[DD-PBE0 on HSE06 geometries] sapphire (Al₂O₃), hydrogen in an interstitial position paired with substitutional zirconium on the aluminum site, charge +1, spin 1/2, about C1 symmetry, nucleus: Al with 6 O at 1.88 to 1.94 Å and 1 H at 1.95 Å, 1.95 Å from the atom with the most spin (remark: this charge is never the stable one): quadrupole coupling constant CQ(²⁷Al) = 1.15 MHz, N↑ − N↓ in the atom's Voronoi cell = -0.004 electrons
[r²SCAN on HSE06 geometries] wurtzite AlN [P63mc], C on N's site next to C on N's site, charge -1, spin 1/2, about Cs symmetry, nucleus: Al with 3 N at 1.89 to 1.92 Å and 1 C at 1.92 Å, 1.92 Å from the atom with the most spin, mean of 2 alike: quadrupole coupling constant CQ(²⁷Al) = -6.20 MHz, N↑ − N↓ in the atom's Voronoi cell = 0.021 electrons